Compound & Space group & System & Method & Density of states within about 0.4 eV of the Fermi level [states/eV per atom] & Spin polarisation near the Fermi level [%] & Net spin moment of the cell [μB] & Largest spin moment on one atom [μB] \\
\hline
NpH3 (neptunium trihydride) & P-3m1 & Sr(Np) defect, substitution level 1/12 & r²SCAN & 0.348 & 1.94 & 4.557 & 3.722 \\